rev-vdW-DF2 gives the band of the bend of OH bonded to Si (the higher in wavenumber of 2 such; one mode per cell) at the reacting site after the step B-O-H* + HfCl4 → B-O-HfCl3* + HCl (earlier: BCl3 binds at O-H and loses Cl as HCl, then H2O replaces the grafted group's Cl with OH, releasing HCl (twice)) on (101)-oriented alpha-cristobalite SiO₂ with 4.9 Q3 Si-OH surface sites per nm² (cell area 1.6 nm²) (remark: not checked against measurements; the product may have lower forms) an I_IR per cell (E ⊥ surface) of 12 km/mol.